{"formula": "Cu2ZnSnS4", "sg": "I-42m", "case": "(101) surface, ending in half a plane of Zn over S, from the bulk band edges", "xc": "r2SCAN", "conduction band minimum below the vacuum level [eV]": 4.7}